Task: estimate the r²SCAN+U result for cubic K2CoF6 [Fm-3m].
Answer: electron density-of-states effective mass 17 m_0, NC (300 K) 1.8e+21 cm^-3, ΔE to next CB (same spin) 1.03 eV, energy separation to the opposite-spin conduction band minimum 0.38 eV, effective mass of a hole (m*h) 14 m_0 and m*_DOS,h 12 m_0

Task: estimate the DFT-r2SCAN result for CuMgO2 [Cmme].
Answer: electron density-of-states effective mass 2.4 m_0, NC (300 K) 9.4e+19 cm^-3, ΔE to next CB (same spin) 0.00 eV, effective mass of a hole (m*h) 1.2 m_0, m*_DOS,h 1.8 m_0 and effective density of states at the valence band edge at 300 K 6.3e+19 cm^-3

Task: estimate the DFT-r2SCAN result for orthorhombic Rb2Li14Sn3O14 [Immm].
Answer: electron density-of-states effective mass 0.53 m_0, NC (300 K) 9.6e+18 cm^-3, splitting between the lowest and second-lowest conduction bands 1.69 eV, effective mass of a hole (m*h) 5.9 m_0, m*_DOS,h 6.8 m_0 and effective density of states at the valence band edge at 300 K 4.5e+20 cm^-3

Task: estimate the DFT-r2SCAN result for tetragonal Sr5Cu2O8 [I4/mmm].
Answer: electron density-of-states effective mass 1.0 m_0, NC (300 K) 2.5e+19 cm^-3, splitting between the lowest and second-lowest conduction bands 1.03 eV, effective mass of a hole (m*h) 1.4 m_0, m*_DOS,h 2.0 m_0 and effective density of states at the valence band edge at 300 K 7e+19 cm^-3

Q: What does DFT-r2SCAN give for monoclinic PbHf3O8 [P2]?
A: The electron density-of-states effective mass is 1.6 m_0, the NC (300 K) is 5.3e+19 cm^-3, the splitting between the lowest and second-lowest conduction bands is 2.72 eV, the effective mass of a hole (m*h) is 4.2 m_0, the m*_DOS,h is 8.2 m_0 and the effective density of states at the valence band edge at 300 K is 5.9e+20 cm^-3.

Task: estimate the r²SCAN+rVV10 result for C16H16Cl2GaNO3 [P-1].
Answer: electron density-of-states effective mass 7.3 m_0, NC (300 K) 5e+20 cm^-3, splitting between the lowest and second-lowest conduction bands 0.23 eV, effective mass of a hole (m*h) 24 m_0, m*_DOS,h 10 m_0 and effective density of states at the valence band edge at 300 K 8.2e+20 cm^-3

Q: What does DFT-r2SCAN give for parawollastonite (CaSiO3) [P21/c]?
A: The electron density-of-states effective mass is 0.50 m_0, the NC (300 K) is 8.9e+18 cm^-3, the splitting between the lowest and second-lowest conduction bands is 0.52 eV, the effective mass of a hole (m*h) is 17 m_0, the m*_DOS,h is 15 m_0 and the effective density of states at the valence band edge at 300 K is 1.5e+21 cm^-3.

Q: What does DFT-r2SCAN give for tetragonal NaSbBr2F4 [P42/m]?
A: The electron density-of-states effective mass is 0.86 m_0, the NC (300 K) is 2e+19 cm^-3, the splitting between the lowest and second-lowest conduction bands is 0.10 eV, the effective mass of a hole (m*h) is 4.0 m_0, the m*_DOS,h is 8.4 m_0 and the effective density of states at the valence band edge at 300 K is 6.1e+20 cm^-3.

Task: estimate the DFT-r2SCAN result for Li2SnP2O7 [P-1].
Answer: electron density-of-states effective mass 1.0 m_0, NC (300 K) 2.5e+19 cm^-3, splitting between the lowest and second-lowest conduction bands 0.33 eV, effective mass of a hole (m*h) 9.6 m_0, m*_DOS,h 13 m_0 and effective density of states at the valence band edge at 300 K 1.1e+21 cm^-3

Q: What does r²SCAN+rVV10 give for triclinic C13H14N6O6 [P-1]?
A: The electron density-of-states effective mass is 12 m_0, the NC (300 K) is 1.1e+21 cm^-3, the splitting between the lowest and second-lowest conduction bands is 0.08 eV, the effective mass of a hole (m*h) is 14 m_0, the m*_DOS,h is 9.2 m_0 and the effective density of states at the valence band edge at 300 K is 7.1e+20 cm^-3.

Task: estimate the DFT-r2SCAN result for rhombohedral Rb2BaOsO6 [R-3].
Answer: electron density-of-states effective mass 2.2 m_0, NC (300 K) 8e+19 cm^-3, splitting between the lowest and second-lowest conduction bands 0.63 eV, effective mass of a hole (m*h) 5.0 m_0, m*_DOS,h 17 m_0 and effective density of states at the valence band edge at 300 K 1.8e+21 cm^-3

Q: What does DFT-r2SCAN give for triclinic CsSbBrF3 [P-1]?
A: The electron density-of-states effective mass is 1.4 m_0, the NC (300 K) is 4e+19 cm^-3, the splitting between the lowest and second-lowest conduction bands is 0.59 eV, the effective mass of a hole (m*h) is 6.4 m_0, the m*_DOS,h is 10 m_0 and the effective density of states at the valence band edge at 300 K is 8.2e+20 cm^-3.